Simulation summary

Calculations on the (001) surface of Pb2SO4F2 (space group C2/c) (4.1 Å film) with r2SCAN yield a γ_surf of 0.28 J/m².

With MACE-MPA-0 (machine-learned potential), we obtain for a (0001)-oriented Fe3As surface (space group P6_3/mmc, no. 194) (8.4 Å film) a γ_surf of 1.03 J/m².

Calculations on a (101)-oriented PtRh surface (space group P4/nmm, no. 129) (10.2 Å film) with PET-MAD-S 1.6 (machine-learned potential) yield a γ_surf of 2.21 J/m².

With HISS, we obtain for a (10-10)-oriented InRuLa surface (space group P-62m, no. 189) (6.4 Å film) (remark: doubtful: it includes the strain energy of another functional's geometry) a γ_surf of 0.89 J/m².

Calculations on a (100)-oriented ordered In0.8Ga0.2N surface (space group Imm2, no. 44) (6.9 Å film) with SOGGA (remark: doubtful: it includes the strain energy of another functional's geometry) yield a γ_surf of 1.48 J/m².

Calculations on a (001)-oriented CuPt surface (space group I4_1/amd, no. 141) (3.8 Å film) with PBEsol yield a γ_surf of 2.16 J/m².

With r2SCAN, we obtain for a (11-20)-oriented Ta3AsP2 surface (space group P-6m2, no. 187) (8.3 Å film) a γ_surf of 2.48 J/m².

Calculations on a (110)-oriented V3AsN surface (space group Cmcm, no. 63) (11.7 Å film) with r2SCAN (remark: doubtful: the cells may differ in a second way, such as a distortion that only some of them made, so their differences needn't come from the stated change) yield a γ_surf of 1.84 J/m².

Calculations on a (11-20)-oriented AuBaO2 surface (space group R-3m, no. 166) (4.2 Å film) with PBEsol yield a γ_surf of 0.37 J/m².

Calculations on a (110)-oriented Ag4LaBa3 surface (space group P4/mmm, no. 123) (11.1 Å film) with r2SCAN yield a γ_surf of 0.52 J/m².

Calculations on a (010)-oriented NiPdTe surface (space group Pnma, no. 62) (9.4 Å film) with LDA (remark: doubtful: it includes the strain energy of another functional's geometry) yield a γ_surf of 1.25 J/m².

With SevenNet-0 (machine-learned potential), we obtain for a (010)-oriented Al2O3 surface (space group P2_1/c, no. 14) (12.0 Å film) a γ_surf of 1.08 J/m². Experimentally, Al2O3 (phase not stated) has a mean surface energy of 0.905 J/m² (face).